Computed values

Calculations on a Ge atom (bonded to 1 O at 1.82 Å and 2 Ge at 2.44 to 2.47 Å; 2.0 Å from the defect's centre; 0.8 Å into the Ge from the interface) at interstitial H (charge -1; 1.0 Å into the amorphous GeO2 from the interface) in a stack of GeO2 on Ge(001) with HSE06 ΔSCF (remark: atoms' shifts narrowly missed their lab check; one small model of the interface; includes a wider rearrangement of the stack; atoms move off their sites; the H stays a proton, with its electrons on the stack's own atoms) yield a Ge 2p binding energy minus its mean over interior atoms of the germanium without the defect of -0.89 eV.